Calculated properties

Task: estimate the N12 result for a neutral Sc vacancy in ScPd5Si (P4/mmm) (28-atom cell).
Answer: electronic density of states near the Fermi level (within about 0.4 eV) 0.370 states/eV per atom

Q: What does r2SCAN meta-GGA give for TiVAl2(100) surface (No. 139) (5.8 Å thick layer) (remark: doubtful: the cells may be in different spin or electronic states, so their differences needn't come from the stated change)?
A: The E_vac − E_F is 4.20 eV.

Q: What does HSE06 hybrid DFT give for Ni substituting for Pt (4-fold site) in Sr2Pt3AgSn4 (P-4m2) (1 in 12)?
A: The energy of substitution is 1.31 eV.

Task: estimate the SCAN+rVV10 result for Gd3YSc4O12 (No. 6) (remark: doubtful: it includes the strain energy of another functional's geometry).
Answer: E_f -3.93 eV/atom

Q: What does PET-OMat-S (machine-learned potential) give for Ba2PN3(110) surface (No. 63) (16.4 Å thick layer)?
A: The surface energy per unit area is 0.64 J/m^2.

Task: estimate the rev-vdW-DF2 result for CaZn(110) surface (No. 221) (15.3 Å thick layer).
Answer: E_vac − E_F 3.26 eV

Task: estimate the r2SCAN+rVV10 result for SrNiGe2 (No. 10).
Answer: electronic density of states near the Fermi level (within about 0.4 eV) 0.463 states/eV per atom

Task: estimate the DFT (PBEsol) result for Fe5As (No. 65).
Answer: incompressibility 191 GPa

Q: What does r2SCAN meta-GGA give for Sn substituting for Co in C15 NbCo2 (Fd-3m) (1 in 16)?
A: The energy of substitution is 0.36 eV.

Q: What does PET-OMAD-S (machine-learned potential) give for Ba5Mg4Ga (No. 123) (remark: without LO-TO splitting)?
A: The highest optical phonon frequency at Γ is 154 cm^-1.

Q: What does HSE06 hybrid DFT give for a (100) surface slab of CaMgSb2 (approximately 9 Å in thickness, {100}-oriented with respect to the parent tetragonal axes)?
A: The computed smallest direct gap is 0.499 eV.

Q: What does r2SCAN+SOC give for Pb substituting for Si in Mn5Si3-type Zr5Si3 (P63/mcm) (16.7% Pb)?
A: The electronic density of states near the Fermi level (within about 0.4 eV) is 0.513 states/eV per atom.

Task: estimate the LAK result for Pb4AsI5(010) surface (No. 12) (8.9 Å thick layer).
Answer: valence band maximum below the vacuum level 5.33 eV

Task: estimate the DFT-LDA result for Ag5Cu2(100) surface (No. 12) (9.5 Å thick layer).
Answer: E_vac − E_F 4.52 eV

Task: estimate the HSE06 hybrid DFT result for Hf6PtSe2 (No. 157).
Answer: electronic density of states near the Fermi level (within about 0.4 eV) 0.428 states/eV per atom

Task: estimate the r2SCAN+SOC result for GaB2P3(100) surface (No. 44) (8.4 Å thick layer) (remark: doubtful: it includes the strain energy of another functional's geometry).
Answer: surface energy per unit area 1.21 J/m^2

Task: estimate the PBEsol+SOC result for RuNi2Cu2 (No. 166).
Answer: electronic density of states near the Fermi level (within about 0.2 eV) 0.873 states/eV per atom

Task: estimate the rev-vdW-DF2 result for a sheet of GeSbSe (C2/m) (1 layer).
Answer: EA 4.60 eV

Q: What does r2SCAN meta-GGA give for Ge_Sn (q = 0) in AgSn2GeAs4 (No. 121) (32-atom host supercell)?
A: The electronic density of states near the Fermi level (within about 0.4 eV) is 0.316 states/eV per atom.

Task: estimate the r2SCAN+D3(BJ) result for Bi_Se (site 3 of 4) in Hf5S4Se4Te2 (No. 8) (substitution level 1/8).
Answer: lattice parameter a 32.58 Å, cell length b 3.743 Å, c 6.350 Å, average distance from the dopant site to its 3 nearest neighbors 2.969 Å and volumetric strain based on volume per atom 0.297 %

Task: estimate the MACE-MPA-0 (machine-learned potential) result for Te_S (site 7 of 8) in HfNbSn2S8 (No. 156) (substitution level 1/24) (remark: doubtful: it includes the strain energy of another functional's geometry).
Answer: energy of substitution 0.74 eV

Task: estimate the HSE06 hybrid DFT result for Va_N (q = 0) (site 3 of 8) in InGaAl2N4 (No. 6) (32-atom host supercell).
Answer: computed largest E_g near the Fermi energy 2.332 eV and computed energy gap between occupied and unoccupied states 0.000 eV

Task: estimate the BLYP result for Zr3ZnP (No. 63).
Answer: computed bandgap energy 0.00 eV

Task: estimate the r2SCAN meta-GGA result for UPtSn (P-62m).
Answer: magnetic moment per atom 0.98 Bohr magnetons per atom

Task: estimate the r2SCAN meta-GGA result for Hf2CuAgGe4 (No. 115).
Answer: ρ_calc 10.08 g/cc, average nearest-neighbor distance 2.676 Å, average distance d_avg from Cu to the 8 nearest atoms 2.652 Å and average distance d_avg from Ag to the 8 nearest atoms 2.652 Å

Q: What does N12 give for Sc5AsSe5(100) surface (No. 12) (5.7 Å thick layer)?
A: The electronic density of states near the Fermi level (within about 0.2 eV) is 0.485 states/eV per atom.

Task: estimate the HISS result for FrYO2(11-20) surface (No. 194) (8.9 Å thick layer).
Answer: computed smallest direct gap 2.937 eV

Q: What does PET-MAD-S 1.6 (machine-learned potential) give for Sr2Pt2GaSn3 (No. 1)?
A: The volume per atom is 24.5 Å³/atom.

Q: What does r2SCAN meta-GGA give for Co4NiAl5(110) surface (No. 123) (6.0 Å thick layer)?
A: The average nearest-neighbor distance is 2.415 Å, the distance between the top and bottom atomic planes of the slab is 4.219 Å and the min. internuclear distance is 2.369 Å.

Task: estimate the rSCAN result for CaMg14Zr (P-6m2).
Answer: electronic density of states near the Fermi level (within about 0.4 eV) 0.500 states/eV per atom

Q: What does PBE0-1/3 give for LaSeCl (No. 62)?
A: The computed largest E_g near the Fermi energy is 3.364 eV and the computed energy gap between occupied and unoccupied states is 3.364 eV.

Task: estimate the HSE06 hybrid DFT result for Ta_Nb in RbB2NbO6 (No. 31) (substitution level 1/4).
Answer: computed largest E_g near the Fermi energy 4.832 eV and computed energy gap between occupied and unoccupied states 4.832 eV